Simulation summary

alpha-Al2O3 [R-3c], vanadium at the aluminum position, neutral charge state, spin moment 2 μ_B, orientationally averaged
functional: PBEsol (partly with r²SCAN force constants) + T-matrix and Boltzmann transport
remark: the same calculation in r2SCAN missed its lab check; leaves out scattering by the defect's spin or reorientation; sensitive to a small gap between the defect's levels
lattice thermal conductivity at 300 K (1e17 defects/cm³): 36.5 W/(m K)
lattice thermal conductivity at 300 K (1e18 defects/cm³): 36.4 W/(m K)
lattice thermal conductivity at 300 K (1e19 defects/cm³): 36.0 W/(m K)
lattice thermal conductivity at 300 K (1e20 defects/cm³): 33.0 W/(m K)
lattice thermal conductivity at 300 K (1e21 defects/cm³): 22.5 W/(m K)

bulk PdCl2 [Pnnm], etch reaction PdCl2(s) + 2 CH3CN(g) → PdCl2(CH3CN)2(g)
functional: HSE06-D3(BJ)//r²SCAN+rVV10
remark: only r2SCAN+rVV10 has a lab check's verdict
overall reaction energy per atom removed: 0.27 eV

amorphous multicomponent oxide with In, Ga and Zn cations in a mole ratio of 2:1:1, Zn atom (bonded to 4 O; 2.69 Å from the defect) at an O vacancy holding one H (charge -1; as H on metal; the missing O was bonded to 2 In and 1 Ga; nearest metals In at 2.0 Å, In at 2.1 Å, Ga at 2.1 Å, Zn at 2.7 Å and Zn at 3.2 Å)
functional: LAK on r²SCAN geometries
remark: such values missed their lab check; a learned potential made the glass; it may ionize in a larger cell; metals trap two of the electrons, and in HSE06 such forms are almost never as stable as charge +1
quadrupole coupling C_Q of ⁶⁷Zn: -22.6 MHz

Al–CH$_{3}$CH(CH$_{2}$)CH$_{3}$ bond scission in adsorbed Al(CH$_{3}$CH(CH$_{2}$)CH$_{3}$)2(EtCp) giving Al(CH$_{3}$CH(CH$_{2}$)CH$_{3}$)(EtCp)* + CH$_{3}$CH(CH$_{2}$)CH$_{3}$* on RuAl(110) with mixed Al/Ru termination
functional: r²SCAN+rVV10//rev-vdW-DF2
remark: the same calculation in rev-vdW-DF2 missed its lab check; an adsorbate's ring lies on the surface, and has nearly left its metal; the slab's lower magnetic state isn't used
activation barrier from the adsorbed reactant: 0.37 eV

gaseous Fe(OAc)3⁺, triplet, cation of: tris(acetato)iron
functional: B2GP-PLYP-D3(BJ)//ωB97X-D3(BJ)
remark: the quintet is spin-contaminated, so the true gap may differ much; spin-contaminated
electronic energy of the quintet relative to the triplet: 0.71 eV

wurtzite AlN [P63mc], Ca_Al-Li_Al, charge 0, spin 1/2, about C1 symmetry, nucleus: Al with 4 N at 1.84 to 1.96 Å, 2.79 Å from the atom with the most spin
functional: r²SCAN on HSE06 geometries
remark: the isotropic part lacks core polarization
isotropic ²⁷Al hyperfine coupling a: -7.34 MHz
axial ²⁷Al hyperfine coupling b (A∥ = a + 2b): 1.87 MHz

wurtzite Zn0.67Mg0.33O with Sr on 16.7% of the cation sites, stress-free, one quasi-random Zn24Mg16Sr8O48 cell, uniform polarization reversal through the layered hexagonal structure
functional: r²SCAN+rVV10
remark: this method missed its lab check; real films switch at far lower fields
intrinsic coercive field from the path's steepest slope (forward): 11.6 MV/cm
intrinsic coercive field from the path's steepest slope (backward): 12.9 MV/cm

GaAs (space group F-43m) doped with 3.4×10²⁰ cm⁻³ Ca occupying 1.56% of the Ga sublattice, regularly spaced neutral dopants, constrained to the pristine r2SCAN cell, no SO coupling
functional: LAK on r²SCAN geometries
remark: not checked against measurements
shift on doping of the lowest level into which the valence band edge splits: -0.323 eV
spectral weight of the lowest level into which the valence band edge splits: 9 %
shift on doping of the second-lowest level into which the valence band edge splits: 0.048 eV
spectral weight of the second-lowest level into which the valence band edge splits: 89 %

amorphous-phase MgSiO3, reaction Si-O + H2 → Si-H + H-O of one molecule with one Si-O bond, single reaction site chosen for low E_product, 1.62 Å bond, first shell of attacked Si: 4 O, of leaving O: 1 Si and 2 Mg, θ at O = 91° and 170° relative to the bond
functional: r²SCAN+rVV10
remark: this method missed its lab check on reaction energies; a learned potential made the glass; other bonds change too; the search is unsure in glasses with a metal
free energy of reaction (each gas at 1 bar, 25 °C): 0.89 eV
free energy of reaction (each gas at 1 bar, 400 °C): 1.36 eV
free energy of reaction (each gas at 1 bar, 900 °C): 1.98 eV

Ta at the Σ3 (112) coherent twin (symmetric tilt about [1-10]) in bcc W, taking the place of tungsten atoms, 8.13 solute atoms per square nanometre
functional: DFT (r2SCAN)
remark: the solute's site lies off the boundary plane
shortest Ta-Ta distance: 2.74 Å
shortest Ta-W distance: 2.82 Å
Bader charge of the Ta solute: 0.67 e
expansion normal to the boundary, relative to the clean one: 0.09 Å

Sc in place of one Rh atom in the top plane of the stepped Rh(211) surface
functional: rev-vdW-DF2
height of Sc above the clean surface's top atoms: 0.19 Å
displacement of Sc from the lattice site: 0.27 Å
distance from Sc to the nearest Rh: 2.63 Å
Bader charge of Sc: 1.41 e
largest displacement of a host atom: 0.07 Å

O on C's site with added H near the interface of nitrided SiO2 on the polar faces of 4H-SiC, 3.3 Å into the 4H-SiC from interface 1, the Si face, (0001), of 4H-SiC against nitrided SiO2
functional: hybrid DFT (HSE06)
remark: one site in one model; not checked against measurements
passivation reaction energy (negative if exothermic) exchanging atoms with H2 molecules (Fermi level at mid-gap of 4H-SiC): 0.23 eV

Se-doped cubic BN (F-43m) with 3.12% of the N sites substituted (2.7×10²¹ cm⁻³), regularly spaced neutral dopants, constrained to the pristine r2SCAN cell, no SO coupling
functional: DFT (r2SCAN)
remark: the same calculation in HSE06 missed its lab check
optical effective mass (undoped host with as many electrons in rigid bands): 0.442 m_e
unscreened plasma energy (undoped host with as many electrons in rigid bands): 2.88 eV

the aqueous equilibrium [Ga(H2O)6]³⁺ + C5H10NO2S⁻ ⇌ [Ga(C5H10NO2S)(H2O)4]²⁺ + 2 H2O, ligand, in any protonation state: L-methioninate
functional: ωB97M-V/SMD//B3LYP-D4 with no outer waters
remark: this method missed its lab check; the method's mean absolute error on like measurements is 9.3 log units
log10 of the binding constant at 25 °C: 21.7
standard Gibbs energy of reaction at 25 °C: -123.6 kJ/mol

rutile GeO2 [P42/mnm], Al on Ge's site next to Si on Ge's site, charge 0, spin 1/2, about Cs symmetry, nucleus: Al with 6 O at 1.84 to 2.01 Å, part of the defect, 2.01 Å from the atom with the most spin
functional: hybrid DFT (HSE06)
remark: the isotropic part lacks core polarization
isotropic ²⁷Al hyperfine coupling a: -12.6 MHz
axial ²⁷Al hyperfine coupling b (A∥ = a + 2b): 0.90 MHz

amorphous Ga-Zn oxide (Ga:Zn = 2:1), Ga atom (with a share of the trapped electrons; neighbours O at 1.87, 1.95 and 2.01 Å; nearest metal Zn at 2.49 Å; 1.68 Å from the defect) at an O vacancy (charge 0; the missing O was bonded to 2 Ga and 1 Zn; nearest metals Zn at 1.6 Å, Ga at 1.7 Å, Ga at 2.4 Å, Ga at 3.1 Å and Ga at 3.2 Å)
functional: DFT (r2SCAN)
remark: not checked against measurements; a learned potential made the glass; with the core hole its sign may differ
initial-state Ga 1s binding-energy shift (relative to its element's mean in the defect-free film): -0.09 eV
initial-state Ga 1s binding-energy shift (relative to the same atom without the defect): -0.11 eV

amorphous multicomponent oxide with In, Ga and Zn cations in a mole ratio of 1:3:2, Zn atom (bonded to 4 O at 1.89 to 1.98 Å), undefected host, quenched structure no. 6
functional: DFT (r2SCAN)
remark: such values missed their lab check; a learned potential made the glass
quadrupole coupling C_Q of ⁶⁷Zn: 22.0 MHz
field-gradient asymmetry η: 0.83

the reaction SiH2I2* → SiH2I* + I* on Si-terminated NbSi2(10-12) precovered with 3.9 N(CH3)2 per nm², 1.53 nm² cell
functional: RPBE//rev-vdW-DF2
remark: the layer rearranges into a higher form than its reference, and a lower one may exist; any barrier to entering the layer is left out; only an estimate, as no saddle converged
energy of the transition state relative to the gas-phase reactant: 2.52 eV

Ni3Si [Pm-3m], zinc diffusing by the vacancy mechanism, on the Ni sublattice, in a pair with one Ni vacancy
functional: RPBE on r²SCAN geometries
remark: the same calculation in r2SCAN missed its lab check; an upper bound
activation energy of diffusion at a fixed vacancy concentration: 0.75 eV

a 4-atom In cluster on bare rutile TiO2(110), lowest flat-lying form
functional: r²SCAN+rVV10
remark: depends on the slab's thickness
shortest In-In distance within the cluster: 3.16 Å
shortest distance to a surface O atom: 2.29 Å
net Bader charge on the cluster: 2.99 e
net Hirshfeld spin moment on the cluster: 0.0 μB
adhesion energy against the free cluster frozen in this shape (positive if bound): 6.61 eV

clean C54 TiSi2(001) surface, Cl atom (bonded to W) of intact adsorbed WCl5, adsorption density 0.64 nm⁻²
functional: RPBE ΔSCF on r²SCAN+rVV10 geometries
remark: not checked against measurements; the thin slab distorts; the surface is metastable, as it has a lower form; at best metastable, as a reacted form is lower; a charge-transfer final state, so the main line may lie higher
core-level Cl 2p3/2 binding-energy shift (relative to Cl bonded to H in gaseous HCl, after adding the adsorbate-free surface's work function): -6.25 eV

conversion of surface-bound HCOOH to surface-bound CHOH and one O adatom on Mo(110) with acac preadsorbed at an areal density of 2.3 nm⁻², 1.75 nm² cell, acac: acetylacetonate
functional: RPBE//rev-vdW-DF2
remark: the layer has a lower arrangement that the search missed; any barrier to entering the layer is left out; the top lies below the separated reactants or products
energy of the transition state relative to the gas-phase reactant: 0.11 eV

MgO [Fm-3m], Fe_Mg, overall spin moment 5 μB when the defect charge is +1, 4 μB when it is 0
functional: DFT (r2SCAN)
remark: such values missed their lab check
emission width at 0 K (hole capture at charge 0): 0.69 eV

W(OH)2Cl4 + H2O → W(OH)3Cl3 + HCl (gas-phase protonolysis)
functional: PW6B95-D3(BJ)//ωB97X-D3(BJ)
remark: the same calculation in ωB97M-V missed its lab check on transition metals' reaction enthalpies
reaction enthalpy at 298 K: -4.7 kJ/mol

reaction AlH3(N(CH3)3)* → AlH2(N(CH3)3)* + H* on Al/Ir-terminated IrAl(110) precovered with 3.9 Al per nm², surface cell area 1.02 nm²
functional: optB88-vdW//rev-vdW-DF2
remark: the same calculation in rev-vdW-DF2 missed its lab check on clean surfaces' barriers; the barrier may be far too high, as the path may not begin at the reactant's lowest pose; the saddle has no imaginary mode on a rigid slab; an earlier saddle may be higher
energy of the transition state relative to the gas-phase reactant: -1.68 eV
energy of the transition state less that on the clean surface, both relative to the gas: 1.63 eV

bare Ir(111) substrate, ordered monolayer of the phosphonic acid C10H6F17O3P (R-PO(OH)2 → RPO3H* + ½ H2, R = 1H,1H,2H,2H-perfluorodecyl), packing density 2.62 molecules/nm², 1 per supercell
functional: rev-vdW-DF2
remark: not checked against measurements
work function of the uncoated surface: 5.79 eV

oxidative addition Pt(CH3)2(CO)2(g) + HI(g) → PtH(CH3)2I(CO)2(g)
functional: ωB97X-D3(BJ)
Hirshfeld charge on the Pt in the first reactant: 0.27 e
I-H distance (reacting bond in the second reactant): 1.61 Å
I-H Mayer bond order (reacting bond in the second reactant): 0.99
Hirshfeld charge on the I in the second reactant: -0.06 e

Al(C2H5)3* on Al/Cu-terminated η2-CuAl(001), Miller indices in the b < c < a setting
functional: optB88-vdW//rev-vdW-DF2
remark: the same calculation in rev-vdW-DF2 missed its lab check; some starts fell apart, so it may be short-lived
adsorption energy (negative if bound): -1.55 eV
formation energy (against Al(s), CH4(g) and H2(g)): 2.64 eV

amorphous In-Ga-Zn oxide (In:Ga:Zn = 1:3:6), Zn atom (bonded to 4 O; 3.47 Å from the defect) at an O vacancy holding one H (charge -1; as H on metal; the missing O was bonded to 1 Ga and 3 Zn; nearest metals Zn at 1.5 Å, Ga at 1.7 Å, Zn at 2.0 Å, Zn at 2.3 Å and Ga at 3.4 Å)
functional: DFT (r2SCAN)
remark: not checked against measurements; a learned potential made the glass; metals trap two of the electrons, and in HSE06 such forms are almost never as stable as charge +1; without the cell's charged background, about 0.2 eV higher per unit of positive charge; with the core hole its sign may differ
initial-state Zn 1s binding-energy shift (relative to its element's mean in the defect-free film): -0.13 eV
initial-state Zn 1s binding-energy shift (relative to the same atom without the defect): -0.07 eV

chlorine-passivated (2×1) reconstruction of the germanium (001) surface, outside the reaction site, reaction GeCl4(g) → GeCl3* + Cl* (dissociative adsorption) at the two atoms of one dimer (bare Ge and bare Ge), 2.56 nm² surface cell
functional: RPBE//r²SCAN+rVV10
remark: not checked against measurements
adsorption energy before reaction (negative if bound): 0.28 eV
reaction energy (from the separated reactants to the product): -0.31 eV

4H-SiC (P63mc) with Se on 6.25% of the Si sites (3.0×10²¹ cm⁻³), periodic array of neutral dopants, site beside 4 C (quasi-cubic), at the undoped r2SCAN lattice, site symmetry m, no spin-orbit coupling
functional: TASK on r²SCAN geometries
remark: not checked against measurements; another form is close in energy, and other methods may prefer it
shift of the valence band edge on doping (aligned at the host's cores): -0.045 eV
spectral weight kept by the valence band edge: 86 %
share of the valence band edge on Se: 3.4 %

Al(CH3)2Cl* → Al(CH3)2* + Cl* on Al/Ni-terminated NiAl(110) with 3.2 preadsorbed CH2CHCH2 per nm², surface cell area 0.94 nm²
functional: harmonic transition-state theory on r²SCAN+rVV10//rev-vdW-DF2
remark: the same calculation in rev-vdW-DF2 missed its lab check on clean surfaces' barriers; the saddle has no imaginary mode on a rigid slab; may be too fast, as any rise to the separated fragments isn't counted
log10 of the forward rate constant in s⁻¹ (200 °C): 6.9
log10 of the forward rate constant in s⁻¹ (300 °C): 7.9
log10 of the forward rate constant in s⁻¹ (400 °C): 8.6
log10 of the reaction probability per collision from the gas (300 °C, if the layer doesn't block it): -0.1